Computed values

When Mg4NiSTe4 (I-4, tetragonal) is calculated with r2SCAN meta-GGA, the magnetic moment is 0.20 μB/atom.

We ran GAM on AgNi2IO6 (R3, rhombohedral) ((0001) in-plane biaxial strain of -2%) (remark: not the ground state) and found that its magnetic moment is 0.40 μB/atom.

When CoRu2Sb (Fm-3m, cubic) ((111) in-plane biaxial strain of +2%) is calculated with rVV10, the magnetic moment is 0.65 μB/atom.

When LuMn6Se8 (Fm-3m, cubic) (uniaxial [111] strain of +2%) is calculated with r2SCAN meta-GGA (remark: not the ground state), the magnetic moment is 1.93 μB/atom.

We ran DFT (PBEsol) on Pd2Co13 (P-1, triclinic) and found that its magnetic moment is 1.48 μB/atom.

We ran r2SCAN meta-GGA on MnFeCo3Ni3 (C2/m, monoclinic) and found that its magnetic moment is 1.74 μB/atom.

We ran PBEsol+SOC on CrPt6Cu (Fm-3m) (at 6 GPa) and found that its magnetic moment is 0.24 μB/atom.

We ran r2SCAN meta-GGA on TiMnRh2 (Pmmm) and found that its magnetic moment is 0.00 μB/atom.

When MnAg3 (P4/mmm, tetragonal) (under +3.6% shear between [110] and [001]) is calculated with DFT (PBEsol), the magnetic moment is 0.00 μB/atom.

When Mn5Pt4Au (P4/mmm, tetragonal) is calculated with r2SCAN meta-GGA (remark: not the ground state), the magnetic moment is 2.24 μB/atom.

We ran r2SCAN meta-GGA on LaRu2FeO6 (R3) and found that its magnetic moment is 0.70 μB/atom.

When Ba2CoOsO6 (I4/mmm, tetragonal) (constrained to the Sr2CoOsO6 lattice) is calculated with r2SCAN meta-GGA, the magnetic moment is 0.47 μB/atom.